Simulation summary

At the DFT-r2SCAN level, C_Si + H near the 4H-SiC/SiO2 interface (polar faces) (depth 1.4 Å in the 4H-SiC, SiO2 on C-face (000-1), interface 2) (remark: one site in one model; includes a wider rearrangement of the stack; not checked against measurements) shows a binding energy relative to an isolated H atom (positive if bound) with the Fermi level at the 4H-SiC valence band maximum of 2.66 eV.